Computed values

crystal & space group & case & method & near-Fermi-level density of states (DOS, window half-width ≈ 0.2 eV) [states/eV per atom] & E_strained − E_unstrained [meV atom⁻¹] & direction-averaged in-plane stress σip (positive for tension) [GPa] \\
\hline
Sr-Ga-Bi compound Sr2Ga2Bi & Cmmm, orthorhombic & under biaxial strain of +1% in the (001) plane & HSEsol+SOC & 0.430 & 1.617 & 0.791 \\